DFT results

m-ZrO₂, Mg-on-Zr substitution, charge -2, atom: Zr with 7 O at 1.98 to 2.33 Å, 3.8 Å from the defect | r2SCAN meta-GGA | QTAIM atomic charge of Zr in the ground state 2.63 e | Δq_Bader(Zr) relative to the pristine bulk -0.03 e
monoclinic HfZrO₄ (Pc, #7), F-on-O substitution complexed with H in an interstitial position, polar orthorhombic phase, Hf and Zr in alternate (001) planes, charge 0, on the O site with 2 Zr at 2.04 to 2.16 Å and 1 Hf at 2.13 Å, atom: Zr with 6 O at 2.05 to 2.35 Å, 1 H at 2.06 Å and 1 F at 2.52 Å, 2.1 Å from the defect | r2SCAN meta-GGA | QTAIM atomic charge of Zr in the ground state 2.60 e | Δq_Bader(Zr) relative to the pristine bulk -0.07 e